{"compound": "β-Si3N4 (10-10) surface without adsorbates", "system": "surface N atom (bonded to 3 Si; 2.0 Å below the adsorbate-free surface's top heavy atom; N-Si 1.75 to 1.77 Å) beside intact adsorbed aniline, adsorption density 0.76 nm⁻²", "method": "r2SCAN ΔSCF on r2SCAN+rVV10 geometries", "remark": "its lab check passed, but had no case like this; at best metastable, as a reacted form is lower; a bond of the surface opens", "core-level N 1s binding energy (from the vacuum level of the adsorbate-free surface, calibrated to one measured line) [eV]": 403.35, "core-level N 1s binding-energy shift (relative to the substrate's own line) [eV]": -0.17, "initial-state part of the N 1s shift (relative to the substrate's own line) [eV]": 0.05, "final-state (screening) part of the N 1s shift (relative to the substrate's own line) [eV]": -0.22}